Calculated properties

At the r²SCAN level, monoclinic ScHf₃Si₄ [Pm, monoclinic] shows a D_calc of 8.41 g/cm^3, a ΔE vs. competing phases of 8 meV per atom, an E_coh of 6.08 eV/atom and a Fermi-level density of states of 0.36 per eV per atom. According to r²SCAN, α-Bi has a total magnetic moment per atom of 0.00 Bohr magnetons per atom. According to r²SCAN, a neutral Ba vacancy in hexagonal BaAgAs [P6₃/mmc, hexagonal] (Ba-rich conditions) has a formation energy of 3.45 eV. According to r²SCAN, rhombohedral RbYO₂ [R-3m, rhombohedral] has a D_calc of 5.02 g/cm^3, a ΔE vs. competing phases of -115 meV per atom and an E_coh of 5.59 eV/atom. According to HSE, Na2GeSe3 [P21/c] has a volume of 27.4 Å3/atom. At the r²SCAN+rVV10 level, monoclinic Y₃GaTe₂ [C2/m, monoclinic] shows an area-averaged γ of the equilibrium crystal shape (ECS) of 0.78 J/m2, a Wulff area fraction of the main facet family of 64 %, a flatness of the minimum-surface-energy crystal shape of 1.003, a degree of elongation of the equilibrium particle shape of 1 and a ΔE_f (5 nm particle) of -1.138 eV/atom. According to r²SCAN, hexagonal CuNb₄Te₂Se₆ [P6₃mc, hexagonal] has a D_calc of 6.21 g/cm^3, a ΔE vs. competing phases of 27 meV per atom, an E_coh of 4.62 eV/atom and a Fermi-level density of states of 0.18 per eV per atom. At the r²SCAN level, the (001) surface of Zr2Ti3Ge4 [P21/c] shows an electron work function of 3.62 eV. At the r²SCAN level, Mg3Zn12SnSe16 [I-4m2] shows an electronic dielectric permittivity ε_el (r2SCAN meta-GGA) of 6.29. At the r²SCAN+U+rVV10 level, tetragonal ZnMnGeO₄ [P4₃22, tetragonal] shows a formation enthalpy of -1.91 eV/atom. At the r²SCAN+rVV10 level, monoclinic AgGa₁₅Bi₈P₈ [C2, monoclinic] shows a bulk modulus B_0 of 62 GPa. According to BEEF-vdW, on RPBE's structures, the (10-10) facet of hexagonal NaBa₃O [P6₃/mmc, hexagonal] (slab: large) has an energy of adsorption E_ad of hydrogen at the BEEF-vdW level of -0.65 eV. At the HSE06 with spin-orbit coupling level, rhombohedral ordered In₀.₅Ga₀.₅As₀.₅P₀.₅ [R3m, rhombohedral] shows a calculated band-gap energy of 0.59 eV. According to r²SCAN, the (012) facet of orthorhombic InAlBiAs [I2₁2₁2₁, orthorhombic] (remark: on (012), N next to Al, H to As) has a dissociation barrier of adsorbed NH₃ (r2SCAN) of 1.16 eV, a r2SCAN dissociative adsorption energy of NH₃ (adjacent fragments) of -0.73 eV and a r2SCAN transition-state energy for NH₃ dissociation of -0.306 eV. According to r²SCAN, the (150) facet of orthorhombic LaGe [Cmcm, orthorhombic] has an electron work function of 2.78 eV. At the r²SCAN level, the (110) facet of orthorhombic Ni₃Si₂ [Cmcm, orthorhombic] (spin polarization neglected) shows a γ_surf of 2.08 J/m2.